When an O atom (bonded to 1 In and 2 Ga; 2.79 Å from the defect) at interstitial H (charge -1; as H on metal; nearest metals Ga at 1.5 Å, Ga at 2.8 Å, Zn at 3.0 Å, Ga at 3.1 Å and Zn at 3.7 Å) in a-InGaZnO4 at a low density of 5.24 g/cm³ is calculated with LAK on r2SCAN geometries (remark: such values missed their lab check; a learned potential made the glass; usually not the lowest form at this charge; the sign means little, as η is near 1), the quadrupole coupling C_Q of ¹⁷O is -4.49 MHz.